{"formula": "Hf3NbC4 (hafnium niobium carbide)", "sg": "Pm-3m, #221", "xc": "PBE", "shear modulus (VRH average) [GPa]": 197.0, "Young's modulus E in the Hill approximation [GPa]": 470.3, "largest normal-mode wavenumber at the simulation cell's Brillouin-zone center [cm^-1]": 587.0, "ΔE_mix vs. Fm-3m HfC and Fm-3m NbC [meV/atom]": -6.135, "ν (Hill average)": 0.193, "longitudinal wave speed cL in a polycrystal [km s⁻¹]": 6.714}
{"formula": "Ta2HfC3 (tantalum hafnium carbide)", "sg": "I4/mmm, #139", "xc": "MACE-MPA-0 (machine-learned potential)", "shear modulus (VRH average) [GPa]": 231.0, "Young's modulus E in the Hill approximation [GPa]": 566.0, "elastic tensor component C11 [GPa]": 645.6, "elastic tensor component C12 [GPa]": 230.8, "elastic tensor component C13 [GPa]": 155.7, "elastic tensor component C33 [GPa]": 713.9}
{"formula": "intermetallic VW", "sg": "Pm-3m, #221", "xc": "PET-OMAD-S (machine-learned potential)", "shear modulus (VRH average) [GPa]": 61.28, "Young's modulus E in the Hill approximation [GPa]": 169.1, "largest normal-mode wavenumber at the simulation cell's Brillouin-zone center [cm^-1]": 295.5, "enthalpy of mixing ΔH_mix with respect to pure Im-3m vanadium and Im-3m tungsten [meV/atom]": -85.63, "ν (Hill average)": 0.380, "longitudinal wave speed cL in a polycrystal [km s⁻¹]": 4.805}
{"formula": "intermetallic TiWRuIr", "sg": "P4mm, #99", "xc": "MACE-MPA-0 (machine-learned potential)", "shear modulus (VRH average) [GPa]": 56.33, "Young's modulus E in the Hill approximation [GPa]": 155.5, "elastic tensor component C11 [GPa]": 224.6, "elastic tensor component C12 [GPa]": 199.4, "elastic tensor component C13 [GPa]": 209.9, "elastic tensor component C33 [GPa]": 313.1}
{"formula": "luzonite AlGa3As4", "sg": "P-43m, #215", "xc": "PBEsol", "shear modulus (VRH average) [GPa]": 41.87, "Young's modulus E in the Hill approximation [GPa]": 104.7, "largest normal-mode wavenumber at the simulation cell's Brillouin-zone center [cm^-1]": 355.0, "ΔE_mix vs. F-43m GaAs and F-43m AlAs [meV/atom]": 3.390, "ν (Hill average)": 0.251, "empirically predicted hardness HV [GPa]": 6.322}
{"formula": "HgZnSe2 (mercury zinc selenide)", "sg": "P3m1, #156", "xc": "LDA", "shear modulus (VRH average) [GPa]": 20.06, "Young's modulus E in the Hill approximation [GPa]": 54.29, "elastic tensor component C11 [GPa]": 84.27, "elastic tensor component C12 [GPa]": 48.56, "elastic tensor component C13 [GPa]": 44.31, "elastic tensor component C33 [GPa]": 116.8}
{"formula": "Zr3MoAl2N2 (zirconium molybdenum aluminum nitride)", "sg": "P3m1, #156", "xc": "MACE-MPA-0 (machine-learned potential)", "shear modulus (VRH average) [GPa]": 70.50, "Young's modulus E in the Hill approximation [GPa]": 180.6, "elastic tensor component C11 [GPa]": 215.0, "elastic tensor component C12 [GPa]": 79.33, "elastic tensor component C13 [GPa]": 104.6, "elastic tensor component C33 [GPa]": 234.0}
{"formula": "ZnSnSb2 (zinc tin antimonide)", "sg": "I-42d, #122", "xc": "PBE", "shear modulus (VRH average) [GPa]": 22.69, "Young's modulus E in the Hill approximation [GPa]": 57.58, "elastic tensor component C11 [GPa]": 61.98, "elastic tensor component C12 [GPa]": 31.45, "elastic tensor component C13 [GPa]": 30.95, "elastic tensor component C33 [GPa]": 63.18}
{"formula": "TiW2", "sg": "I4/mmm", "xc": "PET-OMAD-S (machine-learned potential)", "shear modulus (VRH average) [GPa]": 65.29, "Young's modulus E in the Hill approximation [GPa]": 177.3, "elastic tensor component C11 [GPa]": 305.6, "elastic tensor component C12 [GPa]": 168.1, "elastic tensor component C13 [GPa]": 160.9, "elastic tensor component C33 [GPa]": 277.6}
{"formula": "Zn2STe", "sg": "P3m1, #156", "xc": "PBEsol", "shear modulus (VRH average) [GPa]": 26.70, "Young's modulus E in the Hill approximation [GPa]": 69.83, "elastic tensor component C11 [GPa]": 97.36, "elastic tensor component C12 [GPa]": 43.64, "elastic tensor component C13 [GPa]": 35.75}
{"formula": "hexagonal-diamond Ge", "sg": "P63/mmc, #194", "case": "at 1.5 GPa", "xc": "PET-OMAD-S (machine-learned potential)", "shear modulus (VRH average) [GPa]": 43.11, "Young's modulus E in the Hill approximation [GPa]": 108.6, "elastic tensor component C11 [GPa]": 137.3, "elastic tensor component C12 [GPa]": 49.34, "elastic tensor component C13 [GPa]": 38.78, "elastic tensor component C33 [GPa]": 149.4, "measured": "Ge (Fd-3m): shear modulus 54.5 GPa (isotropic aggregate from single-crystal elastic constants); Ge (Fd-3m) at ambient pressure: Young's modulus 128 GPa"}
{"formula": "CsCl-type CaPd", "sg": "Pm-3m", "xc": "PET-OMat-S (machine-learned potential)", "shear modulus (VRH average) [GPa]": 9.88, "Young's modulus E in the Hill approximation [GPa]": 27.90, "elastic tensor component C11 [GPa]": 55.41, "elastic tensor component C12 [GPa]": 51.47, "elastic tensor component C44 [GPa]": 24.30, "ν (Hill average)": 0.412}